Re₂ZnN₄ (Pnnm, orthorhombic) was studied in r²SCAN, where its ΔH_f equals -0.18 eV per atom.
V₃HfC (Pnma, orthorhombic) was studied in r²SCAN, where its total magnetic moment per atom equals 0.00 μB/atom.